Calculated properties

crystal; symmetry; system; functional; remark; result
monoclinic zirconium oxide; -; Zr-site Pt (PtZr), total spin moment of 1 μB in the -1 charge state and 0 μB in the -2 charge state, with a metastable structure in the -1 charge state; r2SCAN; "one charge is never the lowest (negative U); this method missed its lab check"; "transition level above valence band (-1/-2) 1.63 eV; transition level below conduction band (-1/-2) 2.52 eV"
ordered In0.5Al0.5P; P-4m2; Si at an interstitial site (Si_i); G₀W₀@r2SCAN + r2SCAN relaxation energies; "a lower state may be missing; the guest may have taken a host atom's site; a charge may not be stable; an unsure finite-size correction; not converged with the cell's size; not checked against measurements"; transition level above valence band (+4/+3) 0.16 eV
ordered Ga0.125Al0.875N; Cm; Al-site K (KAl), chemically ordered alloy, 2a site, 4 N neighbors, mean bond length 1.90 Å; HSE06; "a lower state may be missing; the host's gap may be too narrow"; "transition level above valence band (0/-1) 1.57 eV; transition level below conduction band (0/-1) 3.66 eV; transition level above valence band (-1/-2) 2.18 eV; transition level below conduction band (-1/-2) 3.05 eV"
MgAl2O4 spinel; Fd-3m; Hf on Mg's site; DD-RSH-CAM; "spin-orbit coupling matters here, and is left out; less sure for a partly filled d or f shell; the host's gap may be too wide"; "transition level above valence band (-1/-2) 8.74 eV; transition level below conduction band (-1/-2) 0.50 eV"
bixbyite indium sesquioxide; -; O-site Te (TeO), spin magnetic moments of 1 and 0 μB in charge states +5 and +4, respectively; HSE06; "one charge is never the lowest (negative U); it has rearranged away from the named sites; an unsure charge correction"; "transition level above valence band (+5/+4) 0.53 eV; transition level below conduction band (+5/+4) 2.07 eV"
polar orthorhombic hafnium dioxide; Pca2_1; O-site N (NO), O site with Hf coordination number 4 and average bond distance 2.18 Å, supercell moment 0 μB for charge +7, 1 μB for charge +6; HISS; "it has rearranged away from the named sites; one charge is never the lowest (negative U); an unsure charge correction; a lower structure may be missing; this method missed its lab check"; "transition level above valence band (+7/+6) 1.88 eV; transition level below conduction band (+7/+6) 5.09 eV"
Ge4Se3S; P-1; Nb on Ge's site, an ordered alloy, on the 2i site with 1 S + 2 Se neighbours at a mean 2.53 Å; HSE06; "less sure for a partly filled d or f shell; a charge may not be stable"; "transition level above valence band (+2/+1) 0.05 eV; transition level below conduction band (+2/+1) 1.42 eV"
ordered In0.125Al0.875N; Cm; Al-site Re (ReAl), ordered compound, not a random alloy, Wyckoff site 4b, 4 × N at d_avg = 1.90 Å; HSE06; "spin-orbit coupling matters here, and is left out; less sure for a partly filled d or f shell; the host's gap may be too narrow"; "transition level above valence band (0/-1) 3.90 eV; transition level below conduction band (0/-1) 0.64 eV"
ordered Mg0.5Zn0.5O; Pmc2_1; Mg-site Au (AuMg), ordered phase of the alloy; HSE06; "spin-orbit coupling matters here, and is left out; less sure for a partly filled d or f shell; the host's gap may be too narrow"; "transition level above valence band (+1/0) 1.15 eV; transition level below conduction band (+1/0) 2.72 eV; transition level above valence band (0/-1) 2.07 eV; transition level below conduction band (0/-1) 1.80 eV"
HfSiO4; I41/amd; Sb on Hf's site, net spin 0 μB at charge -3 and 1 μB at charge -4; r2SCAN; "one charge is never the lowest (negative U); this method missed its lab check"; "transition level above valence band (-3/-4) 5.83 eV; transition level below conduction band (-3/-4) 0.16 eV"
α-quartz germanium oxide; -; Ge-site Pd (PdGe); DD-RSH-CAM; "less sure for a partly filled d or f shell; the host's gap may be too wide"; "transition level above valence band (0/-1) 4.24 eV; transition level below conduction band (0/-1) 4.13 eV; transition level above valence band (-1/-2) 6.28 eV; transition level below conduction band (-1/-2) 2.10 eV; transition level above valence band (-2/-4) 7.64 eV; transition level below conduction band (-2/-4) 0.74 eV"
Co-atom interstitial in amorphous SiCN:H film material with hydrogen concentration of 21 at.%; -; mean over the most stable site of each cell; r2SCAN; "not checked against measurements; the glass is a bond-switching model; the guest binds to a flaw of the glass in some cells"; "transition level above valence band (+2/+1) 0.06 eV; transition level above valence band (+1/0) 1.50 eV; transition level above valence band (0/-1) 1.76 eV"
an adatom of F on free-standing monolayer SnSe (puckered); -; -; HSE06; "one charge is never the lowest in HSE06 (negative U); such values missed their lab check"; "transition level above valence band (+1/0) 0.60 eV; transition level below conduction band (+1/0) 1.00 eV; transition level relative to the vacuum level (+1/0) -4.17 eV; transition level above valence band (0/-1) 0.36 eV; transition level below conduction band (0/-1) 1.24 eV; transition level relative to the vacuum level (0/-1) -4.41 eV"
β-gallia; C2/m; Li–Ti complex (LiGa–TiGa), lowest-energy structure taken separately for each charge; r2SCAN; not checked against measurements; "transition level above valence band (+1/0) 0.27 eV; pressure coefficient of the transition level's height above the valence band (+1/0) -10 meV/GPa; pressure coefficient of the transition level's depth below the conduction band (+1/0) 55 meV/GPa"
Si2CN4 (silicon carbodiimide nitride); Aea2; C-site vanadium; HSE06; "less sure for a partly filled d or f shell; a charge may not be stable; the carriers may be the host's own; the host's gap may be too narrow; this method missed its lab check"; "transition level above valence band (-3/-4) 5.78 eV; transition level below conduction band (-3/-4) 0.00 eV"
cubic yttrium(III) oxide; -; Ge–H complex (Ge_Y–H_i), lowest-energy structure taken separately for each charge; r2SCAN; "its two charges lie on unlike sites or axes; not checked against measurements"; "transition level above valence band (+2/0) 2.49 eV; pressure coefficient of the transition level's height above the valence band (+2/0) 43 meV/GPa; pressure coefficient of the transition level's depth below the conduction band (+2/0) -16 meV/GPa"
B3 aluminium phosphide; -; Li at an interstitial site (Li_i); DD-RSH-CAM + a hydrogenic model with r2SCAN's band mass; "a lower state may be missing; this method missed its lab check"; "transition level above valence band (+1/0) 2.44 eV; transition level below conduction band (+1/0) 0.05 eV"
B-tantalum(V) oxide; C2/c; N at an interstitial site (N_i); r2SCAN with HSE06 band edges; "a lower state may be missing; an unsure finite-size correction; the host's gap is unsure"; "transition level above valence band (+5/+3) 1.34 eV; transition level below conduction band (+5/+3) 3.40 eV"
an extra Mo atom in amorphous Y2O3; -; mean over cells' lowest sites; HSE06 on r2SCAN geometries; "not checked against measurements; a learned potential made the glass; an electronic state is unsure"; "transition level above valence band (+3/+2) 3.63 eV; transition level above valence band (+2/+1) 3.70 eV"
B-Nb2O5; C2/c; Sr on Nb's site; DD-RSH-CAM; -; "transition level above valence band (+3/+1) 1.86 eV; transition level below conduction band (+3/+1) 2.96 eV; transition level above valence band (+1/0) 2.08 eV; transition level below conduction band (+1/0) 2.74 eV; transition level above valence band (0/-1) 2.37 eV; transition level below conduction band (0/-1) 2.45 eV"
cubic diamond (carbon); -; Sn–vacancy complex (SnC–VC), lowest-energy structure taken separately for each charge; r2SCAN; -; "transition level above valence band (0/-1) 1.88 eV; pressure coefficient of the transition level's height above the valence band (0/-1) 3 meV/GPa; pressure coefficient of the transition level's depth below the conduction band (0/-1) 2 meV/GPa"
Ti adsorbed on free-standing single-layer 2H-WS2 with 2% biaxial compressive strain; -; -; r2SCAN+rVV10; "the same atoms are lower as another defect; such values missed their lab check"; "transition level above valence band (+1/0) 1.24 eV; transition level below conduction band (+1/0) 0.86 eV; transition level relative to the vacuum level (+1/0) -4.62 eV; transition level above valence band (0/-1) 2.23 eV; transition level below conduction band (0/-1) -0.13 eV; transition level relative to the vacuum level (0/-1) -3.63 eV"
rutile stannic oxide; P4_2/mnm; Al–Nb complex (AlSn–NbSn), lowest-energy structure taken separately for each charge; HSEsol; not checked against measurements; "transition level above valence band (+1/0) 0.30 eV; pressure coefficient of the transition level's height above the valence band (+1/0) -6 meV/GPa; pressure coefficient of the transition level's depth below the conduction band (+1/0) 59 meV/GPa"
an extra Y atom in amorphous LaAlO3; -; mean over cells' lowest sites; r2SCAN; "not checked against measurements; a learned potential made the glass; charge or spin leaves the guest in some cells"; transition level above valence band (+3/+2) 3.22 eV